(101) surface of α-cristobalite SiO2 with 4.9 Q³ silanols per nm², reaction O-SiH2(NHtBu)* + H2O2 → O-SiH(NHtBu)(OH)* + H2O (oxidant's insertion; following O-H* + SiH2(NHtBu)2 → O-SiH2(NHtBu)* + tBuNH2; the grafted Si is bonded to one O of the surface), 1.63 nm² cell | HSE06-D3(BJ)//r2SCAN+rVV10 | theoretical thin-slab band gap including surface states before the reaction: 6.12 eV | E_HOMO − E_vac of the slab before the reaction step: -7.12 eV | energy of the slab's lowest unoccupied state relative to the vacuum level before reaction: -1.00 eV | theoretical thin-slab band gap with surface states for the activated complex: 3.56 eV | theoretical thin-slab band gap including surface states after the reaction and removal of any gaseous product: 6.24 eV | vacuum-referenced highest occupied level of the reacted slab once any volatile product has desorbed: -7.28 eV